ordered GaAs0.375Sb0.625 [#1], neutral vacant As site (site 1 of 3), simulation box of 32 atoms by r²SCAN => electronic density of states near the Fermi level (within about 0.4 eV) 0.108 states/eV per atom
Pt3Si (platinum silicide) [#140] by MS-B86bl => electronic density of states near the Fermi level (within about 0.4 eV) 0.395 states/eV per atom
Ta5CrC6 (tantalum chromium carbide) [#2], neutral vacant C site (next to 1 Cr and 5 Ta), simulation box of 36 atoms by GGA-PBEsol => electronic density of states near the Fermi level (within about 0.4 eV) 0.369 states/eV per atom, spin polarisation of the electronic states near the Fermi level 8.44 %, cell spin magnetic moment 4.614 Bohr magnetons, largest single-site spin moment (m_max) 1.703 Bohr magnetons
Ta3NbMoS10 (tantalum niobium molybdenum sulfide) [#8], substitutional Se on the S site (site 7 of 10), 1/30 substitution by r²SCAN+D3(BJ) (remark: doubtful: the average over energy may be far from the value at the Fermi level itself, and can even change the other way) => electronic density of states near the Fermi level (within about 0.4 eV) 0.516 states/eV per atom